AlAu<sub>5</sub>, slab cut parallel to the (10-10) plane, ~13 Å slab cut parallel to the {11-20} planes of the hexagonal parent structure; DFT-PBEsol; lattice constant a 4.664 Å; lattice constant b 4.970 Å; mean distance to the nearest neighbour 2.744 Å; height between the outermost atoms 11.30 Å
SnCd<sub>2</sub>Cs<sub>2</sub>Te<sub>4</sub> (C2/m, No. 12), (010) face, slab thickness = 9.3 Å; DFT-r2SCAN; electron affinity 2.60 eV